| compound | space group | functional | remark | mixing energy relative to MgPd<sub>2</sub>Zn<sub>5</sub> and MgAu<sub>2</sub>Zn<sub>5</sub> in the Immm structure [meV atom⁻¹] |
|---|---|---|---|---|
| Mg2PdAu3Zn10 | Cm | HSE12s+SOC | doubtful: it includes the strain energy of another functional's geometry | 3.673 |
| MgPdAuZn5 | C2/m | GGA-PBEsol | doubtful | 4.746 |